First-principles data

C12H14Cl2N2Pd (space group P-1) | r2SCAN+rVV10 | calculated band gap 2.73 eV
Tl3I2Br (space group Immm) | hybrid DFT (HSE06) | calculated band gap 2.58 eV
Ra2LaSbO6 (space group Fm-3m) | hybrid DFT (HSE06) | calculated band gap 5.47 eV
LiBr·2H2O (space group P2_1/c) | r2SCAN+rVV10 | calculated band gap 4.97 eV
LiReBr6 (space group C2/m) | hybrid DFT (HSE06) | calculated band gap 0.06 eV
UO(P2O7) (space group C2/m) | hybrid DFT (HSE06) | calculated band gap 3.04 eV
Ba7Ga(BO3)6 (space group R-3) | hybrid DFT (HSE06) | calculated band gap 0.00 eV
Ba2CdBr6 (space group P2_1/c) | hybrid DFT (HSE06) | calculated band gap 4.65 eV
NiSc2NpO8 (space group C2/m) | r2SCAN+U | calculated band gap 0.56 eV
EuHgGeSe4 (space group Ama2) | hybrid DFT (HSE06) | calculated band gap 1.52 eV [measured: band gap = 1.97 eV (orthorhombic)]
Li2US3 (space group C2/m) | DFT (r2SCAN) | calculated band gap 0.00 eV
CuO (space group C2/m) | DFT (r2SCAN) | calculated band gap 0.00 eV